| Formula | System | Theory | Remark | Minimum bond distance r_min(Hf–N) [angstrom] | d_max(Hf–N) [angstrom] | Length of the Hf–H bond [angstrom] | Length of the Hf–C bond [angstrom] | Adsorbate–surface Hf–Ta bond length [angstrom] | z − z(top heavy atom of the adsorbate-free surface) [angstrom] |
|---|---|---|---|---|---|---|---|---|---|
| bare (110)-oriented tantalum surface | Hf atom (bonded to 3 N, H and C, and to Ta of the surface) of intact adsorbed HfCp(NMe2)3, coverage 0.81 per nm² | r²SCAN+rVV10 | partly dissociated, with a bond stretched by over 18% | 2.09 | 2.19 | 2.11 | 2.50 | 3.01 | 2.6 |